Computed values

| compound | space group | case | method | remark | net magnetic moment μ [μB per atom] |
|---|---|---|---|---|---|
| tetragonal FeO6Pb2Ta | P4/mmm | -3.6% biaxial strain parallel to (110) | r²SCAN | not the ground state | 0.48 |
| cubic Cr3Ga4Mn4Mo4W | P-43m | - | TM | doubtful | 0.51 |